Computed values

compound  space group  theory  mean longitudinal polar phonon [meV]
ZnBeTe2 (zinc beryllium telluride)  I-42d, no. 122  r²SCAN+rVV10 and r²SCAN  33
LiGaS2 (lithium gallium sulfide)  Pna2_1, no. 33  r²SCAN  49
BiSc(BO3)2  R-3  r²SCAN  63
Ba5Au2O8  I4/mmm  r²SCAN  37